* Cd6S2SeTe3 (Cm), +2% biaxial strain in the (001) plane, other dimensions held: LDA hole effective mass (harmonic mean over directions) 0.137 m_0, strain energy 7.372 meV/atom, mean in-plane stress σ∥ (positive = tensile) 2.153 GPa